First-principles data

crystal	system	method	remark	(+6/+5) charge transition level above the VBM of amorphous InGaZn4O7 [eV]
C on O's site near the interface of amorphous HfO2 on amorphous InGaZn4O7	3.7 Å into the amorphous InGaZn4O7 from interface 1	DFT (r2SCAN)	one site in one model; a metastable level in HSE06; the glass itself may hold the carrier; a nearby site is lower; a lower state of another sort isn't counted; includes a wider rearrangement of the stack; the same calculation in HSE06 missed its lab check	1.20